DFT results

## trigonal Cs2LiLaI6 in P-3m1
r²SCAN+rVV10 results
theoretical density: 4.46 g/cm³
energy above the convex hull of competing phases: 13 meV atom⁻¹
cohesive energy of the solid: 3.31 eV/atom
lab value: Cs2LiLaI6 (elpasolite, Fm-3m): density 4.3 g/cm³ (approximate value, Ce-doped)

## cubic Li2MgRu in Fm-3m
r2SCAN results
magnetic moment per atom: 0.0 Bohr magnetons per atom

## CaAsN in Pnma
r2SCAN results
ΔE_f: -0.7 eV/atom

## monoclinic BaBeB2O5 in C2
HSE06 results
calculated energy gap: 7.0 eV